DFT results

compound & case & functional & remark & initial-state O 1s binding-energy shift (relative to its element's mean in the defect-free film) [eV] & initial-state O 1s binding-energy shift (relative to the same atom without the defect) [eV] \\
\hline
amorphous InGaZnO4 quenched at 3 K/ps & O atom (bonded to 1 In, 2 Ga and 1 Zn; 2.66 Å from the defect) at an O vacancy (charge 0; the missing O was bonded to 1 In, 1 Ga and 1 Zn; nearest metals In at 1.7 Å, Zn at 2.0 Å, Ga at 2.1 Å, Zn at 2.8 Å and Ga at 3.1 Å) & r2SCAN meta-GGA & not checked against measurements; a learned potential made the glass; it may ionize in a larger cell; with the core hole its sign may differ & 0.65 & 0.36 \\